| Formula | Symmetry | Functional | Remark | Enthalpy of formation [eV/atom] |
|---|---|---|---|---|
| Ba2CdSb2 | Cmc21 | PBEsol | - | -0.88 |
| orthorhombic As1 Bi1 La2 O4 Te2 | Amm2 | PBEsol | - | -1.89 |
| orthorhombic Hf1 S5 | Cmcm | r2SCAN | doubtful: it includes the strain energy of another functional's geometry | -0.78 |
| trigonal Hf2 S5 Se1 Sn1 | P3m1 | LDA | - | -1.33 |
| InGa4As3Bi2 | R3m | PBEsol | - | -0.09 |
| tetragonal Al2 As3 In2 N1 | P-4m2 | TM | - | -0.15 |
| monoclinic Mg2 N4 Ti1 Zr1 | P2/m | SevenNet-0 (machine-learned potential) | - | -1.35 |
| YAsS | Pnma | rev-vdW-DF2 | - | -1.75 |